[r²SCAN] ScRh4Al3 (Pmmm): energy of formation = -1.14 eV per atom
[SevenNet-0 (machine-learned potential)] Cr3Zn (Cmmm): energy of formation = -0.01 eV per atom
[GGA-PBEsol] Sc6PtS2 (P-62m): energy of formation = -1.08 eV per atom
[MACE-MPA-0+D3(BJ) (machine-learned potential)] HgIn4As4Se (R3m, rhombohedral): energy of formation = -0.19 eV per atom